DFT results

Q: What does transition-state theory on rev-vdW-DF2//r2SCAN+rVV10 give for pentakis(dimethylamido)tantalum adsorbed on a full inhibitor layer of bis(dimethylamino)dimethylsilane (bound by SiMe2(NMe2)2 → SiC6H17N2* + ½ H2; 1.9 per nm²), less one molecule per cell, on bare Ru(0001) slab (in-plane cell area 1.57 nm², pressure of the gas 10 Pa) (remark: not checked against measurements; with estimated vibrations)?
A: The log10 θ_eq of the intact molecule at 250 °C, neglecting reactions is -6.7.

Task: estimate the transition-state theory on ωB97M-V//r2SCAN+rVV10 result for bis(ethylcyclopentadienyl)ruthenium adsorbed on a full inhibitor layer of butyltrihydroxysilane (bound by Si(nBu)(OH)3 → SiC4H11O3* + H*; 2.8 per nm²), less one molecule per cell, on methylated a-SiO₂ representing SiOCH, with surface densities of 2.8 nm⁻² for Si-CH₃ and 1.4 nm⁻² for OH (in-plane cell area 1.45 nm², pressure of the gas 10 Pa) (remark: not checked against measurements; one patch of a glass that a learned potential made; the slab may have a lower form; with estimated vibrations).
Answer: log10 θ_eq of the intact molecule at 250 °C, neglecting reactions -5.3

Q: What does transition-state theory on rev-vdW-DF2//r2SCAN+rVV10 give for H2 adsorbed on a full inhibitor layer of methanethiol (bound by MeSH + OH* → CH3S* + H2O; 4.5 per nm²) on amorphous Al₂O₃ film surface with an areal OH density of 7.2/nm² (in-plane cell area 1.11 nm², pressure of the gas 10 Pa) (remark: r2SCAN+rVV10 missed its lab check on layers' densities and losses; one patch of a glass that a learned potential made; the slab has a lower form)?
A: The log10 θ_eq of the intact molecule at 250 °C, neglecting reactions is -7.6.

Q: What does transition-state theory on rev-vdW-DF2//r2SCAN+rVV10 give for trichloro(cyclopentadienyl)hafnium adsorbed on a full inhibitor layer of aniline (bound by aniline → C6H6N* + ½ H2; 5.4 per nm²), less one molecule per cell, on bare Cu(111) slab (in-plane cell area 1.48 nm², pressure of the gas 10 Pa) (remark: not checked against measurements; with estimated vibrations)?
A: The log10 θ_eq of the intact molecule at 250 °C, neglecting reactions is -9.7.

Task: estimate the transition-state theory on optB88-vdW//r2SCAN+rVV10 result for Co(CO)3(NO) adsorbed on amorphous Si₃N₄ surface with 4.3 NH₂ nm⁻² and 4.3 NH nm⁻² (in-plane cell area 1.16 nm², pressure of the gas 10 Pa) (remark: not checked against measurements; one patch of a glass that a learned potential made; the reference surface relaxed to a lower form; the slab has a lower form).
Answer: log10 θ_eq of the intact molecule at 250 °C, neglecting reactions -7.8

Q: What does transition-state theory on ωB97M-V//r2SCAN+rVV10 give for acetylacetone (enol) adsorbed on amorphous Ta₂O₅ film surface with an areal OH density of 4.7/nm² (in-plane cell area 1.27 nm², pressure of the gas 10 Pa) (remark: not checked against measurements; one patch of a glass that a learned potential made; the slab has a lower form)?
A: The log10 θ_eq of the intact molecule at 250 °C, neglecting reactions is -1.7.

Q: What does transition-state theory on r2SCAN+rVV10 give for HfCl4 adsorbed on a full inhibitor layer of bis(dimethylamino)dimethylsilane (bound by SiMe2(NMe2)2 → SiC4H12N* + C2H6N*; 1.3 per nm²), less one molecule per cell, on bare W(110) slab (in-plane cell area 1.48 nm², pressure of the gas 10 Pa) (remark: not checked against measurements; with estimated vibrations)?
A: The log10 θ_eq of the intact molecule at 250 °C, neglecting reactions is 0.0.

Q: What does transition-state theory on r2SCAN+rVV10 give for Mo(CO)6 adsorbed on a full inhibitor layer of ethanethiol (bound by EtSH → C2H5S* + ½ H2; 5.9 per nm²), less one molecule per cell, on bare Mo(110) slab (in-plane cell area 1.54 nm², pressure of the gas 10 Pa) (remark: not checked against measurements; with estimated vibrations)?
A: The log10 θ_eq of the intact molecule at 250 °C, neglecting reactions is -10.0.

Q: What does transition-state theory on r2SCAN+rVV10 give for (benzene)(1,3-cyclohexadiene)ruthenium adsorbed on a full inhibitor layer of butanethiol (bound by BuSH → C4H9S* + ½ H2; 5.6 per nm²) on bare TiN(100) (1.78 nm² cell, gas at 10 Pa) (remark: not checked against measurements; its electronic state is in doubt; the reference layer relaxed to a lower form; with estimated vibrations)?
A: The log10 θ_eq of the intact molecule at 250 °C, neglecting reactions is -10.3.

Task: estimate the transition-state theory on r2SCAN+rVV10 result for HfI4 adsorbed on a full inhibitor layer of ethanol (bound by EtOH + OH* → C2H5O* + H2O; 5.9 per nm²) on amorphous HfO₂ film surface with an areal OH density of 6.7/nm² (in-plane cell area 1.19 nm², pressure of the gas 10 Pa) (remark: not checked against measurements; one patch of a glass that a learned potential made; with estimated vibrations).
Answer: log10 θ_eq of the intact molecule at 250 °C, neglecting reactions -8.3

Task: estimate the transition-state theory on r2SCAN+rVV10 result for MoCl5 adsorbed on a full inhibitor layer of acetic acid (bound by AcOH + OH* → C2H3O2* + H2O; 3.8 per nm²) on disordered RuO₂ adlayer on Ru(0001) with surface OH coverage of 3.8 per nm² (model of native RuOx on Ru) (in-plane cell area 1.57 nm², pressure of the gas 10 Pa) (remark: not checked against measurements; its electronic state is in doubt; one patch of a glass that a learned potential made; with estimated vibrations).
Answer: log10 θ_eq of the intact molecule at 400 °C, neglecting reactions -4.0

Task: estimate the transition-state theory on rev-vdW-DF2//r2SCAN+rVV10 result for tetrakis(dimethylamido)hafnium adsorbed on a full inhibitor layer of acetylacetone (enol) (bound by Hacac → C5H7O2* + ½ H2; 2.4 per nm²), less one molecule per cell, on bare Pt(111) slab (in-plane cell area 1.67 nm², pressure of the gas 10 Pa) (remark: not checked against measurements; with estimated vibrations).
Answer: log10 θ_eq of the intact molecule at 250 °C, neglecting reactions -6.1

Q: What does transition-state theory on rev-vdW-DF2//r2SCAN+rVV10 give for HfCl4 adsorbed on a full inhibitor layer of (dimethylamino)trimethylsilane (bound by SiMe3(NMe2) + H* → SiC3H9* + C2H7N; 3.0 per nm²), less one molecule per cell, on hydroxylated m-ZrO₂(-111), bridging OH coverage 4.5 nm⁻² (in-plane cell area 1.33 nm², pressure of the gas 10 Pa) (remark: not checked against measurements; with estimated vibrations)?
A: The log10 θ_eq of the intact molecule at 250 °C, neglecting reactions is 0.0.

Q: What does transition-state theory on r2SCAN+rVV10 give for butanethiol adsorbed on amorphous MoO₃ with an OH density of 4.1 nm⁻², as a model of native Mo oxide (in-plane cell area 1.46 nm², pressure of the gas 10 Pa) (remark: not checked against measurements; one patch of a glass that a learned potential made)?
A: The log10 θ_eq of the intact molecule at 250 °C, neglecting reactions is -5.8.

Task: estimate the transition-state theory on r2SCAN+rVV10 result for H2 adsorbed on Cu2O(100) with 5.6 bridging OH per nm² (a model of copper's native oxide), carrying the product of Mo(CO)6 → Mo(CO)5* + CO (in-plane cell area 1.43 nm², pressure of the gas 10 Pa) (remark: not checked against measurements).
Answer: log10 θ_eq of the intact molecule at 250 °C, neglecting reactions -6.8

Q: What does transition-state theory on HSE06-D3(BJ)//r2SCAN+rVV10 give for HfCl4 adsorbed on Si(100)-(2×1):H with one H per dimer atom (in-plane cell area 1.18 nm², pressure of the gas 10 Pa) (remark: not checked against measurements)?
A: The log10 θ_eq of the intact molecule at 250 °C, neglecting reactions is -6.5.